Formula  System  Method  Remark  Net s spin on the atom (in its PAW sphere) [electrons]  Net p spin on the atom (in its PAW sphere) [electrons]
reduced-density amorphous InGaZnO$_4$ (ρ = 5.53 g cm⁻³)  O atom (neighbours In at 2.07 Å (which has 4 O), In at 2.13 Å (5 O), In at 2.13 Å (5 O); 2.58 Å from the defect) at an O vacancy with one H 3.2 Å away (charge 0; as H on metal; the missing O was bonded to 3 In and 1 Ga; the metals nearest to the vacant site are In at 1.9 Å, Zn at 2.1 Å, In at 2.3 Å, Ga at 3.0 Å and Ga at 3.5 Å)  r2SCAN  a learned potential made the glass; this form is never the stable one in HSE06  0.010  0.051